At the PBEsol level, beta′-TaRu (partner: MgO(001)) shows a work of adhesion to MgO(001) by PBEsol of 2.23 J/m² and a wetting ratio with MgO(001) by PBEsol of 0.35.